Calculated properties

Within MS2, trigonal Pb6Ge5Sn [P3m1] is found to have a density of states N(E) averaged over approximately EF ± 0.4 eV of 0.502 states/eV per atom.
rhombohedral Cr2CN [R-3m] (ferromagnetically ordered) was studied in LDA, where its calculated E_gap equals 0.00 eV.
trigonal Nb-Re compound NbRe2 [P-3m1] was studied in revPBE, where its density of states N(E) averaged over approximately EF ± 0.2 eV equals 0.844 states/eV per atom and its average Fermi velocity equals 5.054 10⁵ m/s.
orthorhombic hafnium vanadium titanium oxide (HfVTi2O8) [Cmm2] was studied in PBEsol, where its V/N equals 10.7 Å^3/atom.
trigonal tellurium [P3121] was studied in PBE+D3(BJ), where its bulk modulus B0 equals 37 GPa. As measured, it has a bulk modulus of 24 GPa.
tetragonal Ba2PVO6 [P4/mmm] was studied in PET-OMat-S (machine-learned potential), where its polycrystalline shear modulus in the Voigt-Reuss-Hill approximation equals 79.26 GPa, its Hill Young's modulus EH equals 194.9 GPa, its elastic tensor component C11 equals 222.9 GPa, its elastic tensor component C12 equals 88.30 GPa, its elastic tensor component C13 equals 79.00 GPa and its elastic tensor component C33 equals 159.4 GPa.
Within LDA, Pb2InVO6 [Pmm2] is found to have a hole effective mass (harmonic mean over directions) of 0.573 m_0.
Within PBE, rhombohedral Ga3PO7 [R3m] (+2% equibiaxial strain in (0001)) is found to have a lattice parameter along the a axis of 8.185 Å, a c lattice constant of 6.704 Å, a ρ_calc of 4.510 g/cc, a mean nearest-neighbour distance of 1.743 Å, a minimum first-shell coordination distance d_min of O of 1.532 Å and a longest O bond length in the first coordination shell of 1.931 Å. As measured, unstrained Ga3PO7 (R3m) has a = 7.897, c = 6.757 Å (single crystal, 293 K, single-crystal XRD) and a density of 4.807 g/cm³ (single crystal, 293 K, X-ray density, single-crystal XRD).
Within PBE, tetragonal strontium lead titanium oxide (Sr2PbTiO6) [I4/m] (remark: doubtful: it includes the strain energy of another functional's geometry) is found to have an energy difference ΔE with respect to the P4/mmm phase of -55.90 meV/atom.
Within PET-OMat-S (machine-learned potential), monoclinic Ru-Co-Ni compound Ru2CoNi [P2/m] is found to have a V/N of 12.8 Å^3/atom.
Within WC, rhombohedral ZrGe2N4 [R3m] (remark: doubtful) is found to have a hole effective mass (harmonic mean over directions) of 0.997 m_0.
Within PBEsol, zinc-blende tin carbide [F-43m] (remark: without LO-TO splitting) is found to have a top zone-centre optical mode of 557 cm⁻¹.
trigonal indium gallium antimonide (In2GaSb3) [P3m1] (+3% equibiaxial strain in (0001)) was studied in PBEsol, where its lattice parameter along the a axis equals 4.652 Å, its c lattice constant equals 10.89 Å, its ρ_calc equals 5.408 g/cc, its mean nearest-neighbour distance equals 2.764 Å, its minimum first-shell coordination distance d_min of Sb equals 2.659 Å and its longest Sb bond length in the first coordination shell equals 2.839 Å.
Within PBE, Na7LiB4O10 [P1] (+2% biaxial strain in the (001) plane, other dimensions held) is found to have an effective mass of electrons of 0.54 m_0.
monoclinic Ga3In3As5Sb [Cm] (ε_[010] = +0.75%, uniaxial) was studied in PBE, where its V/N equals 27.7 Å^3/atom.
tetragonal lithium niobium selenide (Li2NbSe2) [P-4m2] was studied in PBEsol, where its V/N equals 20.1 Å^3/atom.
trigonal tin germanide (SnGe) [P3m1] (under biaxial strain of +2% in the (0001) plane, other dimensions fixed) was studied in GFN1-xTB (tight binding), where its total energy per atom referenced to zero strain equals 8.857 meV/atom and its mean in-plane stress σ∥ (positive = tensile) equals 2.330 GPa.
Within LDA, rhombohedral nickel hydride (Ni2H) [R-3m] (ferromagnetically ordered) is found to have a V/N of 7.4 Å^3/atom.
monoclinic lead tin selenide (Pb5SnSe6) [P2/m] (+1.6% equibiaxial strain in (010)) was studied in HSE06, where its calculated E_gap equals 0.40 eV.
Within PET-OMat-S (machine-learned potential), tetragonal Mn-Fe-Co compound MnFeCo2 [I-4m2] (remark: not the ground state) is found to have a polycrystalline shear modulus in the Voigt-Reuss-Hill approximation of 101.3 GPa, a Hill Young's modulus EH of 240.1 GPa, an elastic tensor component C11 of 201.6 GPa, an elastic tensor component C12 of 114.9 GPa, an elastic tensor component C13 of 81.73 GPa and an elastic tensor component C33 of 190.6 GPa.
W2MoO9 [Cmmm] (-1.5% biaxial strain in the (001) plane) was studied in PBEsol, where its total energy per atom referenced to zero strain equals 10.58 meV/atom and its mean in-plane stress σ∥ (positive = tensile) equals -7.302 GPa.
Within PW91, trigonal Zn3SSeTe [P3m1] is found to have a bulk modulus B0 of 55 GPa.
Within PBE, CoCuInSb [Pmn21] (+2.4% biaxial strain in the (001) plane, other dimensions held) is found to have a mean nearest-neighbour distance of 2.591 Å, a minimum first-shell coordination distance d_min of Sb of 2.608 Å and a longest Sb bond length in the first coordination shell of 2.781 Å.
Within PET-OMAD-S (machine-learned potential), cubic Li-Ag-Al compound Li2AgAl [F-43m] is found to have a bulk modulus B0 of 53 GPa.